First-principles data

Within DFT-r2SCAN, rock salt Al0.75Sc0.25N with Mg on 8.33% of the cation sites and Hf on 8.33% of the cation sites (stress-free, one quasi-random Al28Sc12Hf4Mg4N48 cell) (remark: not checked against measurements) is found to have a lattice constant a of 4.251 Å.

Within DFT-PBEsol, SiO2(101)-supported Ru_4 (α-cristobalite phase, 2.4 –OSiMe3 and 2.4 –OH per nm² of surface) (unreacted with the surface) (remark: the same calculation in r2SCAN+rVV10 missed its lab check; may include a change of the surface itself; an atom lies within the surface; the flat form isn't level) is found to have an energy of the heaped or upright form less the flat-lying form of 0.05 eV.

C bound to the N vacancy in MoN [Pnma] (C next to 6 Mo) was studied in DFT-r2SCAN (remark: not checked against measurements), where its binding energy of interstitial C to the vacancy (positive if they attract, without zero-point energy) equals 4.45 eV and its binding energy of interstitial C to the vacancy (positive if they attract, with zero-point energy) equals 4.45 eV.

Within DD-r2SCAN, bismuth at the aluminum position in corundum (Al2O3) (net spin 0 μB at charge 0 and 1 μB at charge -1) is found to have a transition level above valence band (0/-1) of 8.08 eV and a transition level below conduction band (0/-1) of 2.07 eV.

Within r2SCAN with a full core hole, an O atom (neighbours Zn at 1.89 Å (which has 4 O), Zn at 1.94 Å (4 O), Zn at 1.95 Å (4 O)) in amorphous phase of In-Ga-Zn-O with 1:1:4 cation stoichiometry (defect-free, quenched sample 6, 1 eV broadening, energy scale calibrated to ZnO's measured peak) (remark: such values missed their lab check; a learned potential made the glass) is found to have an onset of the O K-edge absorption (where the cross-section reaches 0.25 Mb) of 531.63 eV, a centroid of the O K-edge absorption (over 528 to 548 eV) of 538.66 eV, a peak energy of the O K-edge absorption (1st of 4 peaks) of 533.5 eV, a peak energy of the O K-edge absorption (2nd of 4 peaks) of 536.3 eV, a peak energy of the O K-edge absorption (3rd of 4 peaks) of 541.2 eV and a peak energy of the O K-edge absorption (4th of 4 peaks) of 546.9 eV.

Within DFT-HSE06, interstitial hydrogen near the HfSiO4/Si(001) heterointerface (0.2 Å into the amorphous HfSiO4 from interface 1, the upper (001) face of Si against HfSiO4, bonded to 1 Si at charge +1, bonded to 1 Si at charge -1) (remark: one site in one model; a metastable level; its rebonding leaves an atom further out short of a bond; its depth differs with its charge; this method missed its lab check; includes rebonding) is found to have a mass-weighted displacement ΔQ between the charge states (0/-1) of 9.9 amu^½ Å.

Beryllium at the silicon position in Si2CN4 [Aea2] (with the pure elements as reservoirs) was studied in DFT-HSE06 (remark: not checked against measurements), where its formation energy with Fermi level in mid gap equals 1.65 eV, its most stable charge with Fermi level in mid gap equals -2 e, its formation energy with Fermi level at valence band top (charge +1) equals 4.32 eV, its formation energy with Fermi level at valence band top (charge 0) equals 4.75 eV, its formation energy with Fermi level at valence band top (charge -1) equals 5.73 eV and its formation energy with Fermi level at valence band top (charge -2) equals 7.44 eV.

Within DFT-HSE06, interstitial oxygen near the interface between amorphous SiO2 and the underlying amorphous InGaZnO4 (1.2 Å into the amorphous InGaZnO4 from interface 1, bonded to 1 In + 1 O at charge +2, bonded to 2 Ga + 1 In at charge -2) (remark: one site in one model; this method missed its lab check) is found to have an isotropic O-17 hyperfine coupling of the atom with the most spin (charge state -1) of -58.1 MHz.

A carbon interstitial defect in GaAs (net spin 2 μB at charge 0 and 1 μB at charge -1) was studied in HISS (remark: the spin is unsure; this method missed its lab check), where its transition level above valence band (0/-1) equals 1.26 eV and its transition level below conduction band (0/-1) equals 0.46 eV.

Within DFT-r2SCAN, Os on Ti's site in TiAlN2 [I41/amd] (an ordered alloy) is found to have a Bader charge of Os of 1.09 e, a magnetic moment of Os of 0 μB, a relaxation volume of 0.5 Å³ and a shortest Os-N distance of 2.12 Å.

Within DFT-r2SCAN, AlAs [F-43m] (under a constant hydrostatic pressure of 8 GPa, in tension along [100], other stresses relaxed, stress and strain counted from the hydrostatic state) (remark: past the first instability in r2SCAN) is found to have a strain enthalpy (at 22.5% tensile strain) of 324.9 meV/atom, a strain enthalpy (at 25% tensile strain) of 403.0 meV/atom, a strain enthalpy (at 27.5% tensile strain) of 487.4 meV/atom, a strain enthalpy (at 30% tensile strain) of 575.0 meV/atom, a strain enthalpy (at 32.5% tensile strain) of 662.2 meV/atom and a strain enthalpy (at 35% tensile strain) of 742.7 meV/atom.

atomic hydrogen on the aluminum/rhodium-terminated (110) face of RhAl precovered with rhodium at 15.8 atoms/nm² (1.01 nm² cell) was studied in rev-vdW-DF2, where its shortest bond from adsorbate H to surface Rh equals 1.81 Å.